crystal; space group; method; bulk modulus [GPa]
rhombohedral MgZnO2; #166; rigid-ion Morse (force field); 179
rock-salt TiB; -; MACE-MPA-0 (machine-learned potential); 190